According to r2SCAN, In4Bi [P-3m1] (+1.6% uniaxial strain along [1-100]) (remark: without LO-TO splitting) has a highest-frequency Γ mode without LO–TO splitting of 112 cm⁻¹.
At the HSE06 level, RbK2ReO4 [I-4] (+1.6% biaxial strain in the (001) plane, other dimensions held) (remark: without LO-TO splitting) shows a highest-frequency Γ mode without LO–TO splitting of 872 cm⁻¹.